loss of one Cl atom from adsorbed Ta(CH$_3$)Cl$_2$ to the surface, forming Ta(CH$_3$)Cl* and Cl*, on Al-terminated Al$_3$Ta(110) by rev-vdW-DF2 (remark: this method missed its lab check) → barrier height from the adsorbed reactant to the transition state 0.51 eV
gaseous [(AlH3)2]⁺, doublet, cation of: aluminium trihydride dimer by ωB97X-D3(BJ) → internuclear separation R(Al–Al) 2.520 Å, shortest d(Al–H) 1.555 Å
InGaZnO$_4$ (IGZO) (P2/m, No. 10), V$_{Zn}$-H$_{i}$ pair, Ga and Zn ordered in rows, charge -1, atom: O with 1 H at 0.98 Å and 3 In at 2.22 to 2.23 Å, 1.0 Å from the defect by DFT (r2SCAN) → ground-state q$_{Bader}$(O) -1.33 e, change in O Bader charge relative to the perfect crystal -0.05 e
HfCl$_4$ on hydroxylated α-Al$_2$O$_3$ (1$\bar{1}$02) with 4.1 on-top OH and 4.1 bridging OH groups per nm², molecularly adsorbed at 0.82 per nm² by r2SCAN+rVV10 (remark: a bond of the surface opens) → q$_{ads}$ (Bader, net) -0.27 e, adsorbate-induced shift of the vacuum level 1.17 eV
non-defect Ga-O bond near the interface of a-In$_3$GaZn$_2$O$_8$ covered by a-Al$_2$O$_3$, 0.4 Å into the amorphous Al2O3 from interface 1, total charge 0, reaction: Ga-O + HF → Ga-F + H-O by DFT (r2SCAN) (remark: one path at one site in one model; not checked against measurements) → forward energy barrier 0.23 eV
F–H bond scission in adsorbed HF on Ir(111) with a F precoverage of 7.8 × 10^14 cm⁻², surface cell area 1.03 nm² by RPBE//rev-vdW-DF2 (remark: only an estimate, as no saddle converged; a reactant or product has no intact minimum) → reverse activation energy relative to the separately adsorbed products 0.58 eV, transition-state energy relative to the gas-phase reactant 0.98 eV, E$_{TS}$(covered) − E$_{TS}$(clean), both relative to the gas phase 0.25 eV
bare (110) face of molybdenum, bis(ethylbenzene)molybdenum adsorbed on a full inhibitor layer of aniline (bound by aniline → C6H6N* + ½ H2; 2.6 per nm²), at a gas pressure of 10 Pa, in a 1.54 nm² simulation cell by transition-state theory on rev-vdW-DF2//r2SCAN+rVV10 (remark: not checked against measurements; a structure isn't fully relaxed; with estimated vibrations) → base-10 logarithm of the equilibrium fractional coverage of the intact adsorbate at 250 °C, without reactions -7.7
the reaction SiCl2F2* → SiClF2* + Cl* on Si-terminated C49-TiSi2(021) (axes a < c < b) by harmonic transition-state theory on optB88-vdW//rev-vdW-DF2 (remark: the same calculation in rev-vdW-DF2 missed its lab check on barriers; the saddle is mainly another motion than the bond's breaking) → lg(k$_{fwd}$/s⁻¹) at 200 °C 6.7, lg(k$_{fwd}$/s⁻¹) at 300 °C 7.6, lg(k$_{fwd}$/s⁻¹) at 400 °C 8.3, log10(k$_{rev}$/s⁻¹) at 300 °C, per site at unit coverages -1.1, log₁₀ of the surface reaction probability per collision from the gas phase at 300 °C -5.4